OH⁻-mediated Si–N bond breaking in the SiF3-NHSiH3 cluster model of silicon nitride in water, 2 further explicit waters, etchant at 1 mol/L, associative path; LC-ωPBE-D3(BJ)/SMD//B3LYP-D4 (remark: this method missed its lab check; in ωB97M-V/SMD it lies below a neighboring minimum, so is no barrier from that side); ΔG‡ for Si-N cleavage with H transfer via TS3 measured from the separated reactants at 25 °C: -30.2 kJ/mol
cleavage of the Si–Si bond in the Si cluster model SiF3-SiH(SiH3)2 by aqueous OH⁻, 3 further explicit waters, etchant at 1 mol/L, associative path; ωB97M-V/C-PCM//B3LYP-D4 (remark: this method missed its lab check; in ωB97M-V/SMD it lies below a neighboring minimum, so is no barrier from that side); Gibbs free energy of TS3 (H transfer) relative to the separated reactants at 25 °C: -39.6 kJ/mol; ΔG_TS4 relative to the sum of the isolated reactants (H transfer, T = 25 °C): -29.2 kJ/mol
aqueous-phase Si–H scission by OH⁻ in the Si(SiH3)2(OH)-H cluster model of Si, 3 further explicit waters, etchant at 1 mol/L, associative path; DLPNO-CCSD(T)/CBS//B3LYP-D4 plus ωB97M-V/SMD solvation (remark: this method missed its lab check; in ωB97M-V/SMD it lies below a neighboring minimum, so is no barrier from that side); Gibbs free energy of TS3 (H transfer) relative to the separated reactants at 25 °C: 32.8 kJ/mol
aqueous oxidation of the Si-B bond of SiH2(OH)-BH3⁻ (a cluster model of boron-doped silicon) by H2SO5, 3 further explicit waters, etchant at 1 mol/L, its parts already together, multistep oxidation; ωB97M-V/C-PCM//B3LYP-D4 (remark: this method missed its lab check; in ωB97M-V/SMD it lies below a neighboring minimum, so is no barrier from that side); Gibbs free energy of TS3 (H transfer) relative to the separated reactants at 25 °C: -17.5 kJ/mol